Computed values

Calculations on AgZn2GaTe4 [I-42m, No. 121] with r2SCAN+rVV10 yield an n-type DOS effective mass of 0.10 m0, a Nc at 300 K of 8.5e+17 cm⁻³, a ΔE to next CB of 1.01 eV, an effective mass of holes of 0.52 m0, a valence-band density-of-states effective mass of 0.93 m0 and a NV (300 K) of 2.2e+19 cm⁻³. With r2SCAN+rVV10, we obtain for CuAl2Se3I [Cm, No. 8] an n-type DOS effective mass of 0.24 m0, a Nc at 300 K of 3e+18 cm⁻³, a ΔE to next CB of 0.24 eV, an effective mass of holes of 1.2 m0, a valence-band density-of-states effective mass of 2.1 m0 and a NV (300 K) of 7.9e+19 cm⁻³. With r2SCAN+rVV10, we obtain for BiIn2Se4 [P4/nnc, No. 126] an n-type DOS effective mass of 0.98 m0, a Nc at 300 K of 2.4e+19 cm⁻³, a ΔE to next CB of 0.12 eV, an effective mass of holes of 1.6 m0, a valence-band density-of-states effective mass of 3.3 m0 and a NV (300 K) of 1.5e+20 cm⁻³. With r2SCAN+rVV10, we obtain for HgGaAlSe2S2 [C2, No. 5] an n-type DOS effective mass of 0.21 m0, a Nc at 300 K of 2.4e+18 cm⁻³, a ΔE to next CB of 1.88 eV, an effective mass of holes of 0.70 m0, a valence-band density-of-states effective mass of 0.73 m0 and a NV (300 K) of 1.6e+19 cm⁻³.